DFT results

We ran PBEsol on HSE06 geometries on a substitutional Ge impurity at the Al site neighboring a substitutional Ge impurity at the Al site in 2H-AlN (charge -1, spin 1/2, about Cs symmetry, nucleus: Al with 4 N at 1.82 to 1.90 Å, 4.42 Å from the atom with the most spin, mean of 2 alike) (remark: this charge is never the stable one) and found that its ²⁷Al nuclear quadrupole coupling constant (NQCC) is -3.89 MHz and its net unpaired spin inside the atomic Voronoi polyhedron is 0.002 electrons.
When a substitutional Hf impurity at the Al site neighboring a H interstitial in theta-Al<sub>2</sub>O<sub>3</sub> (charge +1, spin 1/2, on the Al site with 6 O at a mean 1.93 Å, about Cs symmetry, nucleus: Al with 6 O at 1.88 to 2.00 Å, 4.75 Å from the atom with the most spin) is calculated with DD-PBE0 on HSE06 geometries (remark: this charge is never the stable one), the ²⁷Al nuclear quadrupole coupling constant (NQCC) is 3.62 MHz and the net unpaired spin inside the atomic Voronoi polyhedron is 0.005 electrons.